At the DFT (PBE) level, tetragonal Ta (space group P4_2/mnm) shows a N(E) within ~0.4 eV of E_F of 0.856 states/eV per atom.
At the DFT-LDA level, SbTe (space group Fm-3m) (R-3m starting geometry) shows a V/N of 30 A^3/atom.
According to DFT (PBE), Tl3SbO3 (space group R3m) has a hole effective mass m_h* harmonically averaged over directions of 0.953 m_e.
According to DFT (PBEsol), Y5GaN6 (space group P-6m2) has a V/N of 16 A^3/atom.
At the r2SCAN meta-GGA level, ordered In0.5Ga0.5N (space group Cm) shows a V/N of 13 A^3/atom.
At the r2SCAN meta-GGA level, H2Cd2SiO5 (space group Imm2) shows a volumetric mass density of 3.964 g/cm^3, an average nearest-neighbor distance ⟨d_NN⟩ of 1.504 Å, a length of lattice vector a of 8.918 Å, a unit cell dimension b of 11.68 Å, a c-axis lattice parameter of 5.388 Å and a mean bond length between the Cd site and its 4 nearest neighbours of 2.177 Å.
At the DFT-LDA level, CrSi2 (space group P6_422) shows a lowest q = 0 optical phonon frequency ν_opt (minus sign if imaginary) of 211.8 cm^-1.
At the DFT (PBEsol) level, AuAl (space group P4/mmm) (same cell size and shape as AuIn) shows a calculated bandgap energy of 0.0 eV. When unstrained AuAl (monoclinic B31, P21/m) is measured, the band gap is 0 eV (metallic, no gap).
At the DFT (PBE) level, TiInN2 (space group C2/m) (+1% [010] uniaxial strain, lateral dimensions fixed) shows a N(E) within ~0.2 eV of E_F of 0.430 states/eV per atom, a strain-induced change in total energy of 1.252 meV atom⁻¹ and a uniaxial stress (tension positive) of 3.694 GPa.
According to rigid-ion Morse (force field), ordered Zr0.5Ti0.5O2 (space group I-4m2) ((001)-plane biaxial strain: -1.6%) has a strain-induced change in total energy of 8.490 meV atom⁻¹ and a mean in-plane normal stress in the tension-positive convention of -6.681 GPa.
According to DFT (PBEsol), WTiO4 (space group P-42_1m) ((001)-plane biaxial strain: +1.5%) has an ε_⊥ (normal to the (001) plane) of -1.462 %.
According to DFT (PBE), CaMnO3 (space group Pm-3m) has a magnetization M of 0.0 μB/atom.
At the PET-OMat-S (machine-learned potential) level, ordered VSn0.5Si0.5H (space group Pmm2) (remark: without LO-TO splitting) shows a highest phonon wavenumber at q = 0 (without LO–TO splitting) of 1497 cm^-1.
At the PBEsol+D3 level, Mg3CdZn2O6 (space group Cm) (+2.4% biaxial strain in the (001) plane) shows a strain-induced change in total energy of 5.223 meV atom⁻¹ and a mean in-plane normal stress in the tension-positive convention of 2.465 GPa.
According to DFT (PBEsol), LiAgIn2Te4 (space group I-4) has a volumetric mass density of 5.434 g/cm^3, an average nearest-neighbor distance ⟨d_NN⟩ of 2.744 Å, a length of lattice vector a of 6.422 Å, a c-axis lattice parameter of 12.67 Å and a mean bond length between the Te site and its 4 nearest neighbours of 2.769 Å.
At the HSE06 hybrid DFT level, NiLiF3 (space group Pm-3m) (remark: doubtful) shows a calculated bandgap energy of 0.0 eV.